Formula & Symmetry & System & Theory & Remark & Hf-177 isotropic HFCC [MHz] & ¹⁷⁷Hf dipolar HFC A_dip (A∥ = A_iso + 2A_dip) [MHz] \\
\hline
monoclinic HfO2 & P21/c & F on O's site next to Nb on Hf's site, charge 0, spin 1, on the O site with 3 Hf at a mean 2.08 Å, about C1 symmetry, nucleus: Hf with 7 O at 2.04 to 2.26 Å, 3.33 Å from the atom with the most spin & HSE06 hybrid DFT & hardly checked against measurements for such a metal; the isotropic part lacks core polarization & 3.53 & -0.10 \\